MoN (Pnma), K diffusing by the vacancy mechanism, Mo-site substitution plus Mo vacancy, b < c < a cell convention by DFT (r2SCAN) (remark: a structure wasn't relaxed in its final electronic state) => net Bader charge of the K atom in the transition state 0.66 e, μ(K) at the transition state 0.02 μB, saddle-point relaxation volume 7.0 Å³, minimum K-N distance at the transition state 2.31 Å, minimum K-Mo distance at the transition state 2.60 Å
CoSi₂ (Fm3̄m), K diffusing by the vacancy mechanism, replacing silicon, with a silicon-site vacancy as its partner by DFT (r2SCAN) => Bader charge of K in the lowest-energy configuration 0.68 e, local magnetic moment on K in the most stable configuration 0 μB, ground-state relaxation volume 6.3 Å³, closest K-Si contact in the lowest-energy structure 3.09 Å, closest K-Co contact in the lowest-energy structure 3.19 Å
TaB₂ (P6/mmm), K diffusing by the vacancy mechanism, replacing tantalum, with a tantalum-site vacancy as its partner by DFT (r2SCAN) => Bader charge of K in the lowest-energy configuration 0.46 e, local magnetic moment on K in the most stable configuration 0 μB, ground-state relaxation volume 2.2 Å³, closest K-B contact in the lowest-energy structure 2.48 Å, closest K-Ta contact in the lowest-energy structure 3.11 Å
IrAl (Pm3̄m), K diffusing by the vacancy mechanism, replacing aluminum, with an aluminum-site vacancy as its partner by DFT (r2SCAN) => net Bader charge of the K atom in the transition state 0.53 e, μ(K) at the transition state 0 μB, saddle-point relaxation volume 11.6 Å³, minimum K-Ir distance at the transition state 2.70 Å, minimum K-Al distance at the transition state 3.00 Å
Ti₃SiC₂ (P6₃/mmc), K(Si) center by DFT (r2SCAN) => K Bader charge 0.45 e, K site moment, m(K) 0 μB, Ω_rel 11.4 Å³, closest K-Ti contact 2.83 Å, closest K-Si contact 3.12 Å, closest K-C contact 3.59 Å
TaC (Fm3̄m), K(Ta) center by DFT (r2SCAN) => K Bader charge 0.56 e, K site moment, m(K) 0 μB, Ω_rel 7.8 Å³, closest K-C contact 2.39 Å